According to PET-OMat-S (machine-learned potential), Hg6SeS2Te3 (space group P31m, no. 157) has a lowest optical phonon at the zone centre (negative if imaginary) of 17.88 cm⁻¹.